Computed values

aqueous [TiF2(OH)3(H2O)]⁻ (distorted octahedral, singlet) was studied in ωB97M-V/SMD//B3LYP-D4 with no outer waters, where its IAO partial charge of Ti equals 1.54 e, its mean q$_{IAO}$ per F ligand equals -0.61 e, its mean IAO charge of the hydroxo ligands equals -0.47 e, its IAO-derived charge of the aquo ligand equals 0.09 e and its most positive H atomic charge (IAO) equals 0.420 e.

the uncharged aqueous species [Ti(NO$_{2}$)(OH)$_{3}$(H$_{2}$O)] (distorted octahedral, singlet, ligand bound by 2 O; ligand, in any protonation state: nitrite) was studied in ωB97M-V/SMD//B3LYP-D4 with no outer waters, where its IAO partial charge of Ti equals 1.46 e, its net charge on the NO$_{2}$ ligand from IAO population analysis equals -0.60 e, its mean IAO charge of the hydroxo ligands equals -0.34 e, its IAO-derived charge of the aquo ligand equals 0.17 e and its most positive H atomic charge (IAO) equals 0.440 e.